Formula & Symmetry & Case & Theory & Remark & Result \\
\hline
Ca6 Fe1 N5 & P6$_3$/mcm & neutral Cu interstitial, vs. pure elements, 24 atoms/cell & DFT-PBEsol & - & formation enthalpy 1.48 eV \\
Mg1 O6 Sn4 Zn1 & - & neutral Zn antisite on the Sn site (site 2 of 4) in a sheet, 36-atom supercell & DFT (LDA) & doubtful & electron affinity 2.56 eV \\
Mo1 Rh2 Ti3 & P4/mmm & (1 1 0)-oriented surface, film 4.4 angstroms in thickness & DFT-PBEsol & doubtful & DOS near E$_F$ (about ±0.2 eV) 1.213 states/eV per atom \\
Ag1 Ba4 Mg3 & P4/mmm & (1 1 0)-oriented surface, film 14.8 angstroms in thickness & DFT-r2SCAN & - & DOS near E$_F$ (about ±0.2 eV) 0.957 states/eV per atom \\
Sc3Zr3MnSb2 & P-62m & neutral Mn-on-Zr antisite, 27-atom cell, from the pure elements & DFT-HSE06 & doubtful: it includes the strain energy of another functional's geometry & formation enthalpy -0.01 eV \\
Na2In2GeSe6 & Cc & neutral Se vacancy (site 5 of 6), 44-atom cell, from the pure elements & DFT-HSE06 & - & formation enthalpy 2.29 eV \\
Co2 Ga3 Ru1 Sc3 & P31m & neutral Ga antisite on the Co site, vs. pure elements, 27 atoms/cell & PET-OMat-S (machine-learned potential) & - & formation enthalpy -0.75 eV \\
Hf3FeCo2 & P-3m1 & neutral Fe-on-Hf antisite (next to 7 Co and 1 Fe), 36-atom cell & r²SCAN+rVV10 & - & DOS near E$_F$ (about ±0.4 eV) 0.438 states/eV per atom; spin polarisation of the electronic states near the Fermi level 43.80 %; net spin magnetization integrated over the cell 16.64 Bohr magnetons; maximum site-projected spin moment 3.303 Bohr magnetons \\
Cu2MnGaSe4 & I-42m & Zn substituting for Ga, 1 in 4 & DFT-PBEsol & - & substitution energy 0.36 eV \\
NaLiV2S4 & P-3m1 & - & MACE-MPA-0 (machine-learned potential) & - & atomic volume 16.0 A^3/atom \\
Ir3 Rh1 V12 & Fm-3 & - & mBEEF & doubtful: it includes the strain energy of another functional's geometry & ΔH$_f$ -0.55 eV per atom \\
Cr1 Pd3 Ti4 & P4/mmm & (1 1 0)-oriented surface, film 6.2 angstroms in thickness & DFT-PBEsol & - & DOS near E$_F$ (about ±0.2 eV) 1.217 states/eV per atom; spin polarisation of the electronic states near the Fermi level -9.85 %; maximum site-projected spin moment 1.440 Bohr magnetons \\